Compound & Symmetry & System & Theory & Remark & Result \\
\hline
α-quartz SiO2 & P3221 & C on O's site next to Mg on Si's site, charge 0, spin 1, about C1 symmetry, nucleus: Mg with 4 O at 1.84 to 2.21 Å, part of the defect, 2.84 Å from the atom with the most spin & DD-PBE0 on HSE06 geometries & the ground state is unsure & ²⁵Mg NQCC -22.2 MHz; Voronoi atomic spin population ρ 0.007 electrons \\
monoclinic gallium oxide & - & complex formed by an O-site vacancy and Mg incorporated on the Ga sublattice, charge 0, spin 1/2, on the O site with 3 Ga at a mean 1.91 Å and the Ga site with 6 O at a mean 2.00 Å, about C1 symmetry, nucleus: Mg with 5 O at 1.96 to 2.11 Å, part of the defect, 3.45 Å from the atom with the most spin & HSE06 & this charge is never the stable one & ²⁵Mg NQCC 13.0 MHz; η 0.41; Voronoi atomic spin population ρ 0.059 electrons; s-orbital spin population in the atom's PAW sphere 0.001 electrons; spin-up minus spin-down p occupation in the atom's PAW sphere 0.002 electrons; atomic d spin population ρd (PAW sphere) 0.001 electrons \\
4H-SiC & P63mc & Mg on Si's site, 4H polytype, charge +1, spin 3/2, on the quasi-cubic site of Si, about C3v symmetry, nucleus: Mg with 4 C at 2.11 to 2.16 Å, part of the defect, 2.11 Å from the atom with the most spin & HSE06 & - & ²⁵Mg NQCC 2.80 MHz; η 0.00; Voronoi atomic spin population ρ 0.152 electrons; s-orbital spin population in the atom's PAW sphere -0.013 electrons; spin-up minus spin-down p occupation in the atom's PAW sphere 0.058 electrons; atomic d spin population ρd (PAW sphere) 0.021 electrons \\
rutile SnO2 & P42/mnm & Mg on Sn's site, charge -1, spin 1/2, about Cs symmetry, nucleus: Mg with 6 O at 2.02 to 2.20 Å, part of the defect, 2.2 Å from the atom with the most spin & r2SCAN on HSE06 geometries & - & ²⁵Mg NQCC 4.26 MHz; Voronoi atomic spin population ρ -0.005 electrons \\
MgO (magnesium oxide) & - & Mg-site vacancy, charge +2, spin 2, about D4h symmetry, nucleus: Mg with 6 O at 2.07 to 2.14 Å, 2.14 Å from the atom with the most spin, mean of 8 alike & PBEsol on HSE06 geometries & HSE06, which gave the structure, may spread the hole too far; not a gapped ground state in this method & ²⁵Mg NQCC 0.81 MHz; Voronoi atomic spin population ρ -0.005 electrons \\
monoclinic InGaZnO4 (IGZO) & P2/m & complex formed by a Zn antisite on the Ga site and Mg incorporated on the Zn sublattice, Ga and Zn ordered in rows, charge 0, spin 1/2, about C1 symmetry, nucleus: Mg with 5 O at 1.96 to 2.10 Å, part of the defect, 2.04 Å from the atom with the most spin & HSE06 & - & ²⁵Mg NQCC 8.91 MHz; η 0.37; Voronoi atomic spin population ρ -0.006 electrons; s-orbital spin population in the atom's PAW sphere -0.001 electrons; spin-up minus spin-down p occupation in the atom's PAW sphere -0.002 electrons; atomic d spin population ρd (PAW sphere) -0.001 electrons \\
cubic indium oxide & - & Mg incorporated on the In sublattice, charge +1, spin 1, on the In site with 6 O at a mean 2.19 Å, about C1 symmetry, nucleus: Mg with 6 O at 2.06 to 2.20 Å, part of the defect, 2.2 Å from the atom with the most spin & DD-PBE0 on HSE06 geometries & a lower, rearranged state exists & ²⁵Mg NQCC 5.51 MHz; Voronoi atomic spin population ρ -0.013 electrons \\
m-hafnium oxide & - & complex formed by an O-site vacancy and Mg incorporated on the Hf sublattice, charge -1, spin 1/2, on the O site with 3 Hf at a mean 2.08 Å, about C1 symmetry, nucleus: Mg with 6 O at 2.03 to 2.33 Å, part of the defect, 4.15 Å from the atom with the most spin & r2SCAN on HSE06 geometries & - & ²⁵Mg NQCC 7.83 MHz; Voronoi atomic spin population ρ 0.064 electrons \\
anatase TiO2 & I41/amd & Mg on Ti's site, charge -1, spin 1/2, about C2v symmetry, nucleus: Mg with 6 O at 2.01 to 2.18 Å, part of the defect, 2.18 Å from the atom with the most spin & HSE06 & this charge is never the stable one & ²⁵Mg NQCC 4.97 MHz; η 0.74; Voronoi atomic spin population ρ -0.002 electrons; s-orbital spin population in the atom's PAW sphere -0.001 electrons; spin-up minus spin-down p occupation in the atom's PAW sphere -0.001 electrons \\
C & Fd-3m & Mg on C's site, charge -1, spin 1/2, about C3v symmetry, nucleus: Mg with 12 C at 1.83 to 2.57 Å, part of the defect, 1.88 Å from the atom with the most spin & PBEsol on HSE06 geometries & not a gapped ground state in this method & ²⁵Mg NQCC 16.8 MHz; Voronoi atomic spin population ρ 0.067 electrons \\
ZnO (zinc oxide) & - & complex formed by a Zn-site vacancy and Mg incorporated on the Zn sublattice, charge -1, spin 1/2, about Cs symmetry, nucleus: Mg with 4 O at 1.88 to 1.98 Å, part of the defect, 3.36 Å from the atom with the most spin & DD-PBE0 on HSE06 geometries & - & ²⁵Mg NQCC -6.90 MHz; Voronoi atomic spin population ρ -0.001 electrons \\